Computed values

Q: What does PET-OMat-S (machine-learned potential) give for Al1 Ga5 N6 (P31m, No. 157) (under uniaxial strain of -1% in the [11-20] direction)?
A: The cell volume per atom is 11.5 Å3/atom.

Task: estimate the PET-OMat-S (machine-learned potential) result for Hf1 O8 Ti3 (C2/m, No. 12) (under uniaxial strain of +0.8% in the [001] direction).
Answer: cell volume per atom 11.2 Å3/atom